Simulation summary

At the HSE06 level, monoclinic ScYTl2Te4 in P2/m, No. 10 shows a computed minimum direct band gap of 0.76 eV, a computed E_gap with SO coupling of 0.51 eV and a computed direct band gap with SOC of 0.61 eV.
At the HSE06 level, monoclinic AgLaBr4 in C2/m, No. 12 shows a computed minimum direct band gap of 3.44 eV and a computed E_gap with SO coupling of 3.43 eV.